Al3Os2 [I4/mmm], antisite disorder, long-range order parameter 0.75, where 1 is ordered and 0 random, begun with parallel moments, atoms at rest, averaged over directions by r2SCAN + Kubo-Greenwood on PBEsol geometries (remark: not checked against measurements; the true value may be far higher, owing to localization; spin-orbit coupling, which is left out, would probably raise it; some moments ended antiparallel, which may not be the lowest order; this functional tends to overestimate metals' moments) => ρ0↑ (↑ = spin parallel to the starting moments) 770 uOhm cm, spin-resolved residual resistivity for spin opposite to the starting magnetization 800 uOhm cm
FeSi2 [P4/mmm], randomly placed Fe atoms on Si sites, 6.2 per 100 lattice sites, or 9% of the Si sites, begun with parallel moments, atoms at rest, averaged over directions by r2SCAN + Kubo-Greenwood on PBEsol geometries (remark: not checked against measurements; the true value may be far higher, owing to localization; the host has few or slow carriers, so it may be off severalfold; functionals differ widely on it; this functional tends to overestimate metals' moments) => ρ0↑ (↑ = spin parallel to the starting moments) 320 uOhm cm, spin-resolved residual resistivity for spin opposite to the starting magnetization 800 uOhm cm